| Compound | Space group | Case | Functional | Remark | Result |
|---|---|---|---|---|---|
| dissociation of adsorbed Al(N(CH3)2)3F into adsorbed Al(N(CH3)2)3 and F on Al-terminated RuAl(100) | - | - | r2SCAN+rVV10//rev-vdW-DF2 | this method puts whole depositions too far uphill | reaction energy for separately adsorbed reactants and products 0.34 eV |
| indium gallium zinc oxide (ZnInGaO4) | R3m, rhombohedral | Au-on-In substitution (Au_In), ordered approximant, net defect charge +2 e | r²SCAN | - | Au displacement from the ideal lattice site 0.03 Å |
| the Σ19 (532)[-111] symmetric tilt grain boundary in bcc W | - | - | LAK + Landauer transport | the same calculation in r2SCAN missed its lab check | area-specific resistance 1.34 fΩ m²; 1 − T̄ (T̄ = mean electron transmission probability) 49.4 %; specific Landauer conductance (per unit area) 0.3691 ×10¹⁵ S/m² |
| Pca2₁ Hf0.5Zr0.5O2 with 6.25% Mg on cation sites, compensated by vacancies on 3.12% of O sites | - | zero stress, one Hf15Zr15Mg2O62 special quasirandom structure (SQS) | r2SCAN+rVV10 | - | density 7.895 g/cm3; effective IR-active phonon frequency 300 cm^-1 |
| dissociation of adsorbed HCO into adsorbed CH and O on Mo/Si-terminated tetragonal MoSi2(110) | - | - | RPBE//rev-vdW-DF2 | - | forward activation barrier from the adsorbed reactant 0.48 eV |
| C11b-WSi2 (212) twin | - | - | PBEsol + SOC + Landauer transport | the same calculation in r2SCAN missed its lab check on pure metals' clean boundaries; sensitive to the cell, as the crystal has few channels | area-specific resistance 14.1 fΩ m²; 1 − T̄ (T̄ = mean electron transmission probability) 67.6 %; specific Landauer conductance (per unit area) 0.04777 ×10¹⁵ S/m² |
| zinc-blende boron phosphide | F-43m, cubic | H-on-P substitution (H_P) | DD-RSH-CAM | a charge may not be stable | trap level Et − Ev (+1/+2) 0.06 eV; trap depth Ec − Et (+1/+2) 1.89 eV |
| an adlayer of C2H5 on Ir(111) | - | 1.03 nm² cell | rev-vdW-DF2 | - | φ (coverage 6.8 nm⁻²) 4.32 eV; mean Bader charge per adsorbate at 6.8 per nm² -0.13 e; φ (coverage 7.8 nm⁻²) 4.03 eV; mean Bader charge per adsorbate at 7.8 per nm² -0.15 e; φ (coverage 8.7 nm⁻²) 3.94 eV; mean Bader charge per adsorbate at 8.7 per nm² -0.15 e |
| β-Si3N4(0001) with mixed OH/NH termination (6.0 and 6.0 groups per nm², respectively) | - | reaction N-H* + Hf(NMe2)4 → N-Hf(NMe2)3* + HNMe2 (Hf(NMe2)4 = tetrakis(dimethylamido)hafnium) at a full inhibitor layer of bis(dimethylamino)dimethylsilane (bound by SiMe2(NMe2)2 + H* → SiC4H12N* + C2H7N; 2.0 per nm²), 10 Pa gas pressure, 1.50 nm² cell | transition-state theory on optB88-vdW//r2SCAN+rVV10 | not checked against measurements; a surface atom is drawn up, over an unknown barrier; from a constrained structure, not a true saddle; other bonds change too; the final products' energy is unknown; the slab has a lower form; with estimated vibrations | lg(r_net / s⁻¹) per site, competing pathways excluded, T = 150 °C -54.0; lg(r_net / s⁻¹) per site, competing pathways excluded, T = 250 °C -44.3; lg(r_net / s⁻¹) per site, competing pathways excluded, T = 350 °C -37.6 |
| first intermediate of Si–O bond scission in Si(OSiH3)3-OH (SiO2 cluster model) by aqueous NH2O⁻ | - | 3 further explicit waters, etchant at 1 mol/L, associative path; at this point: adduct | B3LYP-D4/C-PCM | - | Si–O distance to the leaving group 1.691 Å |
| the gas-phase reaction In(NMe2)(OH)2 → In(OH)2 + NMe2 | - | - | a collision-limit estimate on r2SCAN-D4//PBE0-D3(BJ) | not checked against measurements | log10 of an upper bound on the high-pressure rate constant in s⁻¹ at 200 °C -1.9; log10 of an upper bound on the high-pressure rate constant in s⁻¹ at 300 °C 1.8; log10 of an upper bound on the high-pressure rate constant in s⁻¹ at 400 °C 4.3 |
| gas-phase reaction HfCpCl3 + Si(OH)(NH2)3 → Hf(OSi(NH2)3)Cl3 + CpH | - | second reactant: a molecular model of a silanol on nitride; surface modeled: silicon nitride | ωB97M-V//ωB97X-D3(BJ) | not checked against measurements; the new group bends back onto the metal, which a surface may not allow | ΔrH(298 K) -26.7 kJ/mol; Gibbs free energy of reaction at 100 °C and 1 bar -19.8 kJ/mol; Gibbs free energy of reaction at 200 °C and 1 bar -17.2 kJ/mol; Gibbs free energy of reaction at 300 °C and 1 bar -14.4 kJ/mol; Gibbs free energy of reaction at 400 °C and 1 bar -11.5 kJ/mol |
| an O vacancy with added S near the interface of amorphous SiO2 on amorphous InGaZnO4 (model 2) | - | 2.3 Å into the amorphous InGaZnO4 from interface 1 | HISS | one site in one model; shallow levels aren't counted; includes a wider rearrangement of the stack | equilibrium charge state for EF = E_VBM of a-InGaZnO4 2 e; stable charge state with the Fermi level at the conduction band minimum of a-InGaZnO4 0.00 e |
| β-gallium oxide | C2/m, monoclinic | Sc-on-Ga substitution (Sc_Ga), neutral defects on octahedrally coordinated Ga sites at 1×10²⁰ cm⁻³ | PBEsol (partly with r2SCAN force constants) + T-matrix and Boltzmann transport | the same calculation in r2SCAN missed its lab check | average inverse phonon lifetime due to defects at 1.5 THz 0.32 ns⁻¹; average inverse phonon lifetime due to defects at 2 THz 1.2 ns⁻¹; average inverse phonon lifetime due to defects at 3 THz 6.7 ns⁻¹; average inverse phonon lifetime due to defects at 4 THz 13 ns⁻¹; average inverse phonon lifetime due to defects at 6 THz 16 ns⁻¹ |
| diamond cubic silicon | Fd-3m, cubic | pair made of a substitutional Au impurity and a substitutional C impurity (Au_Si–C_Si), charge 0, spin 1/2, about Cs symmetry, nucleus: Si with 4 Si at 2.35 to 2.38 Å, 5.86 Å from the atom with the most spin, mean of 2 alike | DD-PBE0 on HSE06 geometries | the isotropic part lacks core polarization | isotropic part of the ²⁹Si hyperfine tensor -18.5 MHz; silicon-29 dipolar hyperfine coupling constant (A∥ − A_iso)/2 -3.97 MHz |
| vapor-phase conversion of Pt(CH2CHCH2)2 into Pt(CH2CHCH2)2(SiH3)2 via Si2H6 oxidative addition | - | - | transition-state theory with Eckart tunneling on ωB97M-V//ωB97X-D3(BJ) | this method missed its lab check on rates; may be far slower at low pressure | log₁₀ of the second-order rate constant (cm³ molecule⁻¹ s⁻¹) in the infinite-pressure limit at 100 °C -21.0; log₁₀ of the second-order rate constant (cm³ molecule⁻¹ s⁻¹) in the infinite-pressure limit at 200 °C -19.7; log₁₀ of the second-order rate constant (cm³ molecule⁻¹ s⁻¹) in the infinite-pressure limit at 300 °C -18.8; log₁₀ of the second-order rate constant (cm³ molecule⁻¹ s⁻¹) in the infinite-pressure limit at 400 °C -18.1 |